Calculated properties

r2SCAN gives eta carbide (Fe2C) a zz component of the Fe electric-field-gradient tensor in its principal axis system of -2.97 ×10²¹ V/m², an asymmetry parameter η of the Fe EFG tensor of 0.28, a zz component of the C electric-field-gradient tensor in its principal axis system of -0.35 ×10²¹ V/m² and an asymmetry parameter η of the C EFG tensor of 0.81.
r²SCAN+U gives La2NiRuO6 (R-3) a zz component of the La electric-field-gradient tensor in its principal axis system of 9.45 ×10²¹ V/m², an asymmetry parameter η of the La EFG tensor of 0.02, a La quadrupolar coupling magnitude of 47.1 MHz, a highest La NQR frequency of 10.1 MHz, a zz component of the Ni electric-field-gradient tensor in its principal axis system of -0.23 ×10²¹ V/m² and an asymmetry parameter η of the Ni EFG tensor of 0.22.
r²SCAN+rVV10 gives CsAgLaBr5 (C2/c) a zz component of the Cs electric-field-gradient tensor in its principal axis system of 5.72 ×10²¹ V/m², an asymmetry parameter η of the Cs EFG tensor of 0.75, a Cs quadrupolar coupling magnitude of 0.475 MHz, a highest Cs NQR frequency of 0.096 MHz, a zz component of the Ag electric-field-gradient tensor in its principal axis system of -3.61 ×10²¹ V/m² and an asymmetry parameter η of the Ag EFG tensor of 0.41.
r²SCAN+U predicts that KCoF6 (R-3m) has a zz component of the K electric-field-gradient tensor in its principal axis system of -0.085 ×10²¹ V/m², an asymmetry parameter η of the K EFG tensor of 0.00, a K quadrupolar coupling magnitude of 0.124 MHz, a highest K NQR frequency of 0.062 MHz, a zz component of the Co electric-field-gradient tensor in its principal axis system of -18.2 ×10²¹ V/m² and an asymmetry parameter η of the Co EFG tensor of 0.00.
r²SCAN+U gives CsBa2NpI8 (P2/m) a zz component of the Cs electric-field-gradient tensor in its principal axis system of 4.32 ×10²¹ V/m², an asymmetry parameter η of the Cs EFG tensor of 0.64, a Cs quadrupolar coupling magnitude of 0.359 MHz, a highest Cs NQR frequency of 0.074 MHz, a zz component of the Ba electric-field-gradient tensor in its principal axis system of 4.51 ×10²¹ V/m² and an asymmetry parameter η of the Ba EFG tensor of 0.51.
r2SCAN gives Y2FeSi4 (Amm2) a zz component of the Fe electric-field-gradient tensor in its principal axis system of -2.88 ×10²¹ V/m² and an asymmetry parameter η of the Fe EFG tensor of 0.78.
r2SCAN predicts that LaAgIn6 (Cmmm) has a zz component of the La electric-field-gradient tensor in its principal axis system of 2.63 ×10²¹ V/m², an asymmetry parameter η of the La EFG tensor of 0.46, a La quadrupolar coupling magnitude of 13.1 MHz, a highest La NQR frequency of 2.75 MHz, a zz component of the Ag electric-field-gradient tensor in its principal axis system of 7.31 ×10²¹ V/m² and an asymmetry parameter η of the Ag EFG tensor of 0.02.
r²SCAN+rVV10 predicts that Ag4SnSe4 (Cmcm) has a zz component of the Sn electric-field-gradient tensor in its principal axis system of 1.96 ×10²¹ V/m² and an asymmetry parameter η of the Sn EFG tensor of 0.73.